Simulation summary

crystal	symmetry	system	method	remark	result
fcc Co	-	S interstitial	DFT-r2SCAN	-	single-atom sulfur binding energy in the host -2.91 eV; volume occupied by a single inserted S atom 16.5 Å³; change in total magnetic moment of the cell on adding one S atom -2.39 Bohr magnetons
La2ZnO4	Pnma	S interstitial	DFT-r2SCAN	-	single-atom sulfur binding energy in the host -0.78 eV; volume occupied by a single inserted S atom 11.6 Å³; change in total magnetic moment of the cell on adding one S atom 0.00 Bohr magnetons
Co2Al5	P63/mmc	interstitial S	DFT-r2SCAN	-	single-atom sulfur binding energy in the host -1.91 eV; volume occupied by a single inserted S atom 16.8 Å³; change in total magnetic moment of the cell on adding one S atom 0.00 Bohr magnetons
V4C3	Cmmm	S interstitial	DFT-r2SCAN	-	single-atom sulfur binding energy in the host -0.78 eV; volume occupied by a single inserted S atom 14.3 Å³; change in total magnetic moment of the cell on adding one S atom 0.00 Bohr magnetons
zircon-type YAsO4	I41/amd	interstitial S	DFT-r2SCAN	with the framework broken	single-atom sulfur binding energy in the host -3.76 eV
Sc3InN2	P63/mmc	interstitial S	DFT-r2SCAN	with one N atom pushed out of its site, with the framework broken	single-atom sulfur binding energy in the host -0.24 eV
Zr5O2N5	C2/m	S interstitial	DFT-r2SCAN	with one N atom pushed out of its site, with the framework broken	single-atom sulfur binding energy in the host -2.53 eV
IrGe	Pnma	S interstitial	DFT-r2SCAN	in a cell of 16 atoms	single-atom sulfur binding energy in the host -1.69 eV; volume occupied by a single inserted S atom 20.5 Å³
Co24Pt5	I-43m	S interstitial	DFT-r2SCAN	-	single-atom sulfur binding energy in the host -0.98 eV; volume occupied by a single inserted S atom 14.6 Å³; change in total magnetic moment of the cell on adding one S atom -0.53 Bohr magnetons
V3B2	P4/mbm	S interstitial	DFT-r2SCAN	with one B atom pushed out of its site, with the framework broken	single-atom sulfur binding energy in the host -3.19 eV
Zr6ON	R32	S interstitial	DFT-r2SCAN	-	single-atom sulfur binding energy in the host 2.86 eV; volume occupied by a single inserted S atom 13.1 Å³; change in total magnetic moment of the cell on adding one S atom 0.00 Bohr magnetons
Sr2CuAl7	P-4m2	S interstitial	DFT-r2SCAN	-	single-atom sulfur binding energy in the host 1.19 eV; volume occupied by a single inserted S atom 29.5 Å³; change in total magnetic moment of the cell on adding one S atom 0.00 Bohr magnetons